Computed values

- P substituting for Al at the Σ5 (310)[001] symmetric tilt grain boundary in L1_2-Al3Sc, 1 solute atom per 1.06 nm²: DFT-PBEsol (remark: not checked against measurements) Δ(2γ_int) per solute atom in the Rice-Wang model, solute at its most stable site on either fracture surface (negative = embrittling) -0.58 eV
- W substitution for Co at the Σ11 (113)[1-10] symmetric tilt GB in fluorite CoSi2, 1 solute atom per 0.94 nm²: DFT-PBEsol (remark: not checked against measurements; the fracture surfaces are metastable) Δ(2γ_int) per solute atom in the Rice-Wang model, solute in the as-cleaved position (negative = embrittling) 0.68 eV
- interstitial O at the coincidence interface of Pnma NiSi(010) with Ta-terminated WC-type TaN(0001), one solute per 1.42 nm² of interface, lattice-matched at 5:19 surface cells with a 7.4° twist, mismatch strain of 3.5% and -3% taken up by TaN: DFT-r2SCAN (remark: this method missed its lab check; an idealized interface, with no sites tried inside the TaN; the host has moments that may be an artifact; the conductor would break within itself first) free-surface minus interface segregation energy per solute atom (Rice-Wang, negative = embrittling), with the solute on the TaN fracture surface -2.47 eV, ΔW_sep (solute on the TaN fracture surface) -0.28 J m-2
- Co at the coincidence interface of Ru(0001) with two sheets of graphene, one solute atom per 0.82 nm², matched at 13:16 surface cells, rotated by 13.9°, graphene strained by -1% and -1%: r2SCAN+rVV10 (remark: the same calculation in r2SCAN missed its lab check; an idealized interface, with no sites tried inside the graphene) Rice–Wang ΔW_sep per solute atom (solute on the graphene fracture surface, < 0 if embrittling) 4.00 eV, change in the work of separation per area (solute on the graphene fracture surface) 0.78 J/m²
- Ni at the coincidence interface of Cu(111) with β-Si3N4(0001), one solute atom per 0.50 nm², matched at 9:1 surface cells, rotated by 0°, Si3N4 strained by -0.3% and -0.3%: DFT-PBEsol (remark: the same calculation in r2SCAN missed its lab check; an idealized interface, with no sites tried inside the Si3N4; the conductor would break within itself first; the fracture surfaces are metastable) Rice-Wang ΔW_sep per solute, solute retained on the cleaved Cu surface (< 0 embrittling) 0.30 eV
- interstitial C at the coincidence interface of B20 CoSi(001) with bcc Ta(110), solute coverage 1 atom per 1.15 nm², 6:15 coincidence cell, 1° rotation, Ta strained 2.7% and -3.2%: RPBE (remark: the same calculation in r2SCAN missed its lab check; an idealized interface, with no sites tried inside the Ta; the interface was relaxed in a higher electronic state; the host has moments that may be an artifact; the conductor would break within itself first) free-surface minus interface segregation energy per solute atom (Rice-Wang, negative = embrittling), with the solute on the CoSi fracture surface 2.31 eV
- N-segregated Ru(0001)/TaN(0001) coincidence interface, with TaN in the WC prototype and Ta-terminated, one solute per 1.01 nm² of interface, lattice-matched at 16:13 surface cells with a 13.9° twist, mismatch strain of 2.2% and 2.2% taken up by TaN: DFT-r2SCAN (remark: this method missed its lab check; an idealized interface, with no sites tried inside the TaN; the host has moments that may be an artifact; the conductor would break within itself first) free-surface minus interface segregation energy per solute atom (Rice-Wang, negative = embrittling), with the solute on the TaN fracture surface -1.69 eV, ΔW_sep (solute on the TaN fracture surface) -0.27 J m-2
- Cu at the Rh(111)/α-quartz SiO2(0001) coincidence interface with O-terminated SiO2, one solute per 0.81 nm² of interface, lattice-matched at 13:4 surface cells with a 13.9° twist, mismatch strain of -1.5% and -1.5% taken up by SiO2: DFT-r2SCAN (remark: this method missed its lab check; an idealized interface, with no sites tried inside the SiO2; the host has moments that may be an artifact; the fracture surfaces are metastable; the bare oxygen-rich face may have a lower form) Rice-Wang ΔW_sep per solute, solute retained on the cleaved Rh surface (< 0 embrittling) -0.53 eV, change in work of separation per unit area (solute on the Rh fracture surface) -0.10 J m-2